Task: estimate the r²SCAN result for ScInN₂ (P3m1, trigonal) (uniaxial strain ∥ [0001]: -3.6%).
Answer: electron effective mass 0.21 m_e

Q: What does r2SCAN+D3(BJ) give for C6N6O3 (P21) (+2.25% biaxial strain in the (001) plane, other dimensions held)?
A: The electron effective mass is 2.83 m_e.

Task: estimate the GGA-PBEsol result for Sc₂YAlN₄ (Cm, monoclinic) (remark: doubtful: it relaxed to a cell whose proportions differ from the given one's by over 8%).
Answer: electron effective mass 0.28 m_e

Task: estimate the r2SCAN+D3(BJ) result for InSbSeTe₂ (R3̄m, rhombohedral) (ordering with R3̄m symmetry, 33% of pairs unlike) (remark: doubtful).
Answer: electron effective mass 0.23 m_e

Q: What does LDA give for C₄H₆I₂N₂Zn (Cmcm, orthorhombic)?
A: The electron effective mass is 0.92 m_e.

Q: What does r²SCAN give for 6H-Ba₃SrTa₂O₉?
A: The electron effective mass is 1.43 m_e.

Q: What does HSE give for Hf3GeO8 (Cmmm) (remark: doubtful)?
A: The electron effective mass is 0.51 m_e.

Task: estimate the LDA result for NaIn₃As₂Se₂ (P4̄m2, tetragonal) (remark: doubtful: the gap is so narrow that the bands may be inverted).
Answer: electron effective mass 0.04 m_e

Task: estimate the SCAN result for CaSnC2O6 (R-3) (-1.5% biaxial strain in the (0001) plane).
Answer: electron effective mass 1.13 m_e

Q: What does GLLB-SC give for Cd₃Zn₃Se₅Te (P3m1, trigonal) (under biaxial strain of -0.8% in the (0001) plane)?
A: The electron effective mass is 0.10 m_e.

Q: What does HSE give for Cd3Zn2Te4Se (Cm) (at 6 GPa)?
A: The electron effective mass is 0.12 m_e.

Q: What does LAK give for In₃Y₄BN₈ (P3m1, trigonal) (under 5 GPa)?
A: The electron effective mass is 0.16 m_e.

Q: What does r2SCAN+D3(BJ) give for Ba₂SrCl₆ (P6̄2m, hexagonal) (cell parameters taken from Ba₂SrBr₆)?
A: The electron effective mass is 0.60 m_e.

Q: What does HSE06+D3 give for YAlCl₆ (C2, monoclinic) (under biaxial strain of -1% in the (001) plane) (remark: doubtful)?
A: The electron effective mass is 1.19 m_e.

Task: estimate the GGA-PBEsol result for Ba₄Zr₃TiO₁₂ (P4/mmm, tetragonal) (under 2 GPa).
Answer: electron effective mass 0.69 m_e

Task: estimate the SCAN+rVV10 result for CsSrSb (P6₃/mmc, hexagonal).
Answer: electron effective mass 0.37 m_e

Q: What does GLLB-SC give for NaBrF2 (R-3m) (at 15 GPa) (remark: doubtful: the differences between the cells may be largely numerical noise or rounding)?
A: The electron effective mass is 0.89 m_e.

Task: estimate the TASK result for Li₂TlAsS₄ (I4̄2m, tetragonal).
Answer: electron effective mass 0.96 m_e

Task: estimate the GGA-PBEsol result for Cs₂RbIrO₆ (Fm3̄m, cubic).
Answer: electron effective mass 1.09 m_e

Task: estimate the GGA-PBEsol result for Bi6TeO12 (R-3).
Answer: electron effective mass 0.98 m_e

Task: estimate the GGA-PBEsol result for Lu₂Si₂O₇ (C2/m, monoclinic) (under 3 GPa).
Answer: electron effective mass 0.46 m_e

Task: estimate the r2SCAN+D3(BJ) result for C₃₀H₁₂S₄ (P1̄, triclinic) (remark: doubtful).
Answer: electron effective mass 2.14 m_e

Task: estimate the HSE result for Mn₂GeSe₄ (I4̄2m, tetragonal) (uniaxial strain ∥ [001]: -1.6%).
Answer: electron effective mass 0.61 m_e

Task: estimate the r2SCAN+D4 result for Sb₂S₃ (P2₁/m, monoclinic).
Answer: electron effective mass 0.32 m_e